DFT results

compound & space group & functional & net magnetic moment [μB per atom] \\
\hline
Mn2FePdNi12 & Pmmm & PW91 & 1.01 \\